First-principles data

Calculations on Al/H co-substituted polar orthorhombic Hf0.5Zr0.5O2, Al at 6.25% of the cation sublattice and H at 3.12% of the anion sublattice (fully relaxed Hf15Zr15Al2O62H2 supercell, one special quasi-random structure) with DFT-LDA (remark: not checked against measurements) yield a cell length a of 5.194 Å, a cell parameter b of 4.971 Å and a cell length c of 4.989 Å. Calculations on rock salt Al0.67Sc0.33N with Zn on 2.08% of the cation sites and Si on 2.08% of the cation sites (stress-free, one quasi-random Al30Sc16SiZnN48 cell) with r²SCAN+rVV10 (remark: not checked against measurements) yield a cell length a of 4.215 Å. Calculations on zinc blende AlN with Sr on 16.7% of the cation sites and Ti on 16.7% of the cation sites (stress-free, one quasi-random Al32Sr8Ti8N48 cell) with DFT (PBEsol) (remark: not checked against measurements) yield a cell length a of 4.588 Å. Calculations on rock-salt Zn0.67Mg0.33O with 8.33% Al substitution and 4.17% compensating cation vacancies (both per cation site) (fully relaxed Zn26Mg16Al4O48 supercell, one special quasi-random structure) with r2SCAN meta-GGA (remark: not checked against measurements) yield a cell length a of 4.219 Å. Calculations on planar-constrained hexagonal h-GaN with 16.7% of the cations replaced by Mg and 8.33% by Ta (fully relaxed Ga36Mg8Ta4N48 supercell, one special quasi-random structure) with DFT-LDA (remark: not checked against measurements) yield a cell length a of 3.362 Å and a cell length c of 4.508 Å. Calculations on rock salt GaN with Li on 8.33% of the cation sites and Si on 16.7% of the cation sites (stress-free, one quasi-random Ga36Si8Li4N48 cell) with DFT-LDA (remark: not checked against measurements) yield a cell length a of 4.144 Å. Calculations on C14 YOs2 in No. 194 with RPBE (remark: the lattice has imaginary phonons at 295 K in one or more functionals) yield a cell length a of 5.3419 Å and a cell length c of 8.929 Å. When it is measured, a = 5.307, c = 8.786 Å (MgZn2 type (C14)). With HSE06 hybrid DFT, we obtain for polar o-HfO2 with 6.25% of the cations replaced by Y, placed by filling adjacent cation planes normal to its b axis in turn, and 1.56% of the O sites vacant for compensation (fully relaxed Hf30Y2O63 supercell) (remark: not checked against measurements) a cell length a of 5.260 Å, a cell parameter b of 5.050 Å and a cell length c of 5.088 Å. Calculations on planar-constrained hexagonal h-Al0.75Sc0.25N with 4.17% of the cations replaced by Ca and 4.17% by Si (fully relaxed Al32Sc12Si2Ca2N48 supercell, one special quasi-random structure) with DFT-LDA (remark: not checked against measurements) yield a cell length a of 3.399 Å and a cell length c of 4.216 Å. With r²SCAN+rVV10, we obtain for a coherent, periodic (001) multilayer of perovskite-phase SrTiO3 and CaTiO3 ((1,3) stacking, σ = 0, Pmc2₁, pseudocubic setting, a ≤ b) (remark: not checked against measurements) an a-axis length of 3.839 Å, a unit-cell edge length b of 3.839 Å, a unit-cell dimension c of 3.826 Å, a V/Z of 56.37 Å³, an avg. ∠M–X–M (X = anion linking MX₆ octahedra) of 157.6 deg and a maximum deviation of the cell angles from 90° of 0.5 deg. With DFT-LDA, we obtain for ZnO in the NaCl (B1) structure containing 4.17% sodium and 4.17% boron on the metal sites (fully relaxed Zn44Na2B2O48 supercell, one special quasi-random structure) (remark: not checked against measurements) a cell length a of 4.228 Å. Calculations on cubic (B1) AlN with 6.25% Ca on the cation sublattice and 2.08% compensating vacancies on the N sublattice (fully relaxed Al45Ca3N47 supercell, one special quasi-random structure) with DFT (PBEsol) (remark: not checked against measurements) yield a cell length a of 4.109 Å.